Calculated properties

[HSE06-D3(BJ) on r²SCAN+rVV10 geometries] one N atom on free-standing monolayer h-BN with a single B vacancy whose 3 rim atoms are replaced by O, at the point of landing: net spin moment = 3 μB, theoretical gap between the filled and empty levels at Γ (in a periodic sheet of 71 atoms) = 4.23 eV
[r²SCAN on r²SCAN+rVV10 geometries] silanol-terminated SiO2 (α-cristobalite, (101) face) with 4.9 single ≡Si–OH sites per nm², N atom (in C2H7Cl2HfN2; bonded to H, N and Hf) of the adsorbed product of the step O-HfCl3* + Me2NNH2 → O-HfCl2(NHNMe2)* + HCl (earlier: HfCl4 binds at O-H and loses Cl as HCl), adsorbed at an areal density of 0.61/nm² (remark: the product may have lower forms): Bader charge of N (ground state) = -0.91 e, Bader charge of N (with the core hole, counting its charge) = -0.89 e, adsorbate's gain of Bader electrons with the core hole (which overstates the charge transfer) = 0.13
[ωB97X-D3(BJ)] ligand redistribution SiCl(CH3)3(g) + GeH4(g) → SiHCl(CH3)2(g) + GeH3CH3(g): Si-C distance (reacting bond in the first reactant) = 1.86 Å, Si-C Mayer bond order (reacting bond in the first reactant) = 1.15, Hirshfeld charge on the Si in the first reactant = 0.39 e, Ge-H distance (reacting bond in the second reactant) = 1.53 Å, Ge-H Mayer bond order (reacting bond in the second reactant) = 0.96, Hirshfeld charge on the Ge in the second reactant = 0.24 e
[a mean-field microkinetic model on rev-vdW-DF2 (worse than guessing on published processes)] H2O-based thermal ALD of rhodium on Rh(100) from the acetylacetonate precursor Rh(C2H4)2(acac), doses: 10 Pa for 2 s then 100 Pa for 10 s, with 5 s purges, acac: acetylacetonate (remark: this model missed its lab check; the model has no sink for the precursor's carbon, so any that stays limits growth; saturation is unsure, as dense layers rebuild the surface; self-limited growth): net Rh growth per cycle (300 °C) = 1.4 atoms/nm², net Rh growth per cycle (400 °C) = 1.4 atoms/nm²
[rev-vdW-DF2//r²SCAN+rVV10] (0001)-oriented beta-Si3N4 with surface concentrations of 6.0 NH2/nm2 and 6.0 NH/nm2, reaction N-Ta(NH2)2(NMe2)2* + NH3 → N-Ta(NH2)3(NMe2)* + HNMe2 (co-reactant's ligand exchange; following N-H* + Ta(NMe2)5 → N-Ta(NMe2)4* + HNMe2 and then N-Ta(NMe2)4* + NH3 → N-Ta(NH2)(NMe2)3* + HNMe2 and then N-Ta(NH2)(NMe2)3* + NH3 → N-Ta(NH2)2(NMe2)2* + HNMe2; the grafted Ta is bonded to one NH of the surface), slab area 1.50 nm² per cell (remark: not checked against measurements; includes a rearrangement after desorption): desorption energy of the gaseous product = -0.16 eV
[r²SCAN with half a core hole] non-crystalline In–Ga–Zn oxide with [In]:[Ga]:[Zn] = 1:4:1, O atom (neighbours Ga at 1.93 Å (which has 5 O), Zn at 1.98 Å (4 O), Ga at 1.98 Å (5 O), Ga at 2.05 Å (5 O)), defect-free, melt-quenched sample 7, broadened by 1 eV, energy scale aligned to the experimental peak of ZnO (remark: such values missed their lab check; a learned potential made the glass): onset of the O K-edge absorption (where the cross-section reaches 0.25 Mb) = 533.06 eV, centroid of the O K-edge absorption (over 528 to 548 eV) = 539.41 eV, peak energy of the O K-edge absorption (1st of 2 peaks) = 534.8 eV, peak energy of the O K-edge absorption (2nd of 2 peaks) = 540.3 eV
[r²SCAN+rVV10] a 5-atom Pd cluster on TiN(111), with a full layer of O in the places of the next N, lowest form found, unreacted with the surface (remark: this method missed its lab check; this method wrongly makes the bulk metal magnetic; an idealized termination): energy per atom relative to the bulk metal = 1.82 eV
[DFT-HSE06] beta-gallium(III) oxide, vacancy–Ca complex (Va(O)–Ca(Ga)), charge +3, spin 1, on the Ga site with 4 O at a mean 1.84 Å and the O site with 3 Ga at a mean 1.91 Å, about C1 symmetry, nucleus: Ca with 5 O at 2.09 to 2.50 Å, part of the defect, 2.37 Å from the atom with the most spin (remark: the isotropic part lacks core polarization): isotropic ⁴³Ca hyperfine coupling a = 2.84 MHz, axial ⁴³Ca hyperfine coupling b (A∥ = a + 2b) = 0.06 MHz
[rev-vdW-DF2] Hhfac adsorbed on Al/Cu-terminated θ-CuAl2(101), Hhfac: hexafluoroacetylacetone (enol): shortest bond from adsorbate O to surface Al = 1.77 Å, shortest bond from adsorbate C to surface Cu = 2.04 Å, longest O-C bond length within the adsorbate = 1.51 Å, longest C-C bond length within the adsorbate = 1.52 Å, longest C-F bond length within the adsorbate = 1.38 Å
[harmonic transition-state theory on RPBE//rev-vdW-DF2] BH3* → BH2* + H* on Ir(111) with 1.9 hfac ligands per nm² preadsorbed, 1.61 nm² cell, hfac: hexafluoroacetylacetonate (remark: any barrier to entering the layer is left out; no saddle was found on the path): log10 of the reaction probability per collision from the gas (300 °C, if the layer doesn't block it) = 0.0
[PBEsol (partly with r²SCAN force constants) + T-matrix] zinc-blende InAs (F-43m), Ge on In's site, charge +1 (remark: not checked against measurements; the defect's scattering is probably a little low; a charged defect's resonance can depend on the cell's size; the host's gap nearly or wholly closes in this functional): lowest resonant phonon-scattering frequency (sharp or broad, from the scattering phase shifts) = 2.2 THz
[B2GP-PLYP-D3(BJ)//ωB97X-D3(BJ)] gas-phase dissociation ZrCl3(hfac) → ZrCl2(hfac) + Cl, hfac: hexafluoroacetylacetonato (remark: not checked against measurements): bond dissociation energy at 0 K = 3.76 eV